Computed values

Calculations on Li2MnCoAs2 [P-4m2] (+2.4% biaxial strain in the (001) plane, other dimensions held) with revTPSS (remark: doubtful) yield a density of electronic states g(E) within roughly 0.2 eV on either side of the Fermi level of 0.469 states/eV per atom, a spin polarization ratio near the Fermi energy of 27.03 % and a maximum atom-resolved spin moment of 2.992 μB.
With DFT (PBEsol), we obtain for orthorhombic TaTiSi2 [Cmmm] a density of electronic states g(E) within roughly 0.2 eV on either side of the Fermi level of 0.502 states/eV per atom.
With DFT (PBEsol), we obtain for cubic ScRuCd2 [Fm-3m] (with the lattice vectors of ScRuGa2) a density of electronic states g(E) within roughly 0.2 eV on either side of the Fermi level of 1.003 states/eV per atom and an average band velocity magnitude at E_F of 3.439 10⁵ m/s.
Calculations on tetragonal ScZnTlC2 [P-4m2] (10 GPa) with DFT (PBE) (remark: doubtful) yield a density of electronic states g(E) within roughly 0.2 eV on either side of the Fermi level of 0.119 states/eV per atom.
Calculations on rhombohedral silver antimony telluride (AgSbTe2) [R-3m] with DFT (PBEsol) yield a density of electronic states g(E) within roughly 0.2 eV on either side of the Fermi level of 0.277 states/eV per atom, an average band velocity magnitude at E_F of 7.158 10⁵ m/s, a Drude ħω_p (rms average over x, y and z) of 3.982 eV, a bare in-plane plasma frequency ω_p,ab of 3.936 eV, an intraband plasma energy for polarisation parallel to the c axis of 4.072 eV and a direction-averaged resistivity scaling figure of merit (ρ_0λ) of 23.04 10⁻¹⁶ Ω m².
With r2SCAN meta-GGA, we obtain for Co2TiAg [Pmm2] (remark: doubtful) a density of electronic states g(E) within roughly 0.2 eV on either side of the Fermi level of 0.651 states/eV per atom, an average band velocity magnitude at E_F of 2.905 10⁵ m/s, a spin polarization ratio near the Fermi energy of -24.92 % and a maximum atom-resolved spin moment of 1.640 μB.
Calculations on TaWMo [Fmm2] (-1.5% uniaxial strain along [100]) with LAK yield a density of electronic states g(E) within roughly 0.2 eV on either side of the Fermi level of 0.458 states/eV per atom and an average band velocity magnitude at E_F of 7.421 10⁵ m/s.
Calculations on tetragonal PdPt3 [P4/mmm] (with the lattice vectors of PdNi3) with SCAN yield a density of electronic states g(E) within roughly 0.2 eV on either side of the Fermi level of 1.013 states/eV per atom and an average band velocity magnitude at E_F of 5.419 10⁵ m/s.
With vdW-DF-cx, we obtain for rhombohedral Nb5C2N3 [R-3m] (8 GPa) a density of electronic states g(E) within roughly 0.2 eV on either side of the Fermi level of 0.424 states/eV per atom.
With GFN1-xTB (tight binding), we obtain for orthorhombic silicon carbide (SiC) [Pmm2] (+2.4% equibiaxial strain in (010), other strain components zero) a density of electronic states g(E) within roughly 0.2 eV on either side of the Fermi level of 0.208 states/eV per atom, a strain-induced change in total energy of 16.03 meV/atom and a mean in-plane stress (negative in compression) of 8.879 GPa.
Calculations on monoclinic TiPtNi2Si4 [Pm] with DFT (PBEsol) yield a density of electronic states g(E) within roughly 0.2 eV on either side of the Fermi level of 0.343 states/eV per atom.
Calculations on orthorhombic Ni2AuSn [Cmcm] (uniaxially strained by +1.2% along [100]) with DFT (PBE) yield a density of electronic states g(E) within roughly 0.2 eV on either side of the Fermi level of 0.543 states/eV per atom.